compound & symmetry & case & method & remark & electron affinity [eV] \\
\hline
RbK2Bi & #187 & (11-20) surface plane, 12.4 Å thick & r2SCAN+D4 & - & 2.3 \\
(11$\bar{2}$0)-oriented GaAlSe$_{3}$ surface & R3c, #161 & slab thickness = 6.4 Å & DFT (PBEsol) & doubtful: the cells may differ in a second way, such as a distortion that only some of them made, so their differences needn't come from the stated change & 4.8 \\
(010)-oriented YAsS surface & Pnma, #62 & slab thickness = 7.5 Å & hybrid DFT (HSE06) & - & 4.2 \\
(100)-oriented In$_{3}$Al$_{2}$Sb$_{5}$ surface & Imm2, #44 & slab thickness = 9.0 Å & r2SCAN+D3(BJ)-ATM & - & 3.9 \\